AuGaSeTe in Cc by GGA-PBEsol -> E_f -0.23 eV/atom
FeSi in P6_3/mmc, relaxed from the NiAs structure type by GGA-PBE (remark: doubtful: it includes the strain energy of another functional's geometry) -> E_f -0.27 eV/atom [experimental value: FeSi (FeSi type, P213): formation enthalpy = -19.2 kcal/mol]
Pr2Ni8As in Amm2 by GGA-PBE -> E_f -0.39 eV/atom
Ba2HgZnO4 in P4/mmm by GGA-PBE -> E_f -1.77 eV/atom
Zn3Ga2O6 in R3m by MACE-MPA-0 (machine-learned potential) -> E_f -1.74 eV/atom
NaInSi2O6 in C2/c by MACE-MPA-0 (machine-learned potential) -> E_f -2.55 eV/atom
NbTa3O8 in Immm by GGA-PBEsol -> E_f -2.68 eV/atom
LiPtInGa in F-43m by TPSS -> E_f -0.51 eV/atom
Ti3C2Ge in P6_3/mmc by GGA-PBE (remark: doubtful: it includes the strain energy of another functional's geometry) -> E_f -0.88 eV/atom
L21 VCo2Si by GGA-PBE -> E_f -0.44 eV/atom
AsNbSe4, sheet by PET-OMat-S (machine-learned potential) -> E_f -0.32 eV/atom
AlSb in Pa-3 by GGA-PBEsol -> E_f -0.04 eV/atom [experimental value: AlSb (F-43m): formation enthalpy = -50.2 kJ/mol, or -0.26 eV/atom]
ScTaAg2Ga2 in Pmc2_1 by r2SCAN+rVV10 (remark: doubtful: it includes the strain energy of another functional's geometry) -> E_f -0.22 eV/atom
Mn5Se8 in C2/m by GGA-PBE -> E_f -0.51 eV/atom
BaSnO2Cl2 in P4mm by MACE-MPA-0 (machine-learned potential) -> E_f -1.74 eV/atom
Sc3CoSi2Ge in Pnma by GGA-PBE -> E_f -0.79 eV/atom
In3Cu5O4 in C2/m by GGA-PBE -> E_f -0.47 eV/atom
AgCoO2 in P4/mmm by BLYP (remark: not the ground state) -> E_f -0.35 eV/atom
AuAlO2 in R-3m by GGA-PBE -> E_f -1.58 eV/atom
Rb4K2Co2O5 in C2/m by PBE+U -> E_f -1.40 eV/atom
TiTa2NbAl12 in Pmmm by DFT-LDA (remark: doubtful: it includes the strain energy of another functional's geometry) -> E_f -0.37 eV/atom
TaW2MoSi8 in P2/m by r²SCAN -> E_f -0.35 eV/atom
NaCl-type SrS by PET-OMat-S (machine-learned potential) -> E_f -2.16 eV/atom [experimental value: formation enthalpy = -113.1 kcal/mol (298 K)]
rock-salt SiC by r²SCAN (remark: doubtful: it includes the strain energy of another functional's geometry) -> E_f 0.47 eV/atom [experimental value: SiC (β, cubic, F-43m): formation enthalpy = -65.3 kJ/mol (298 K)]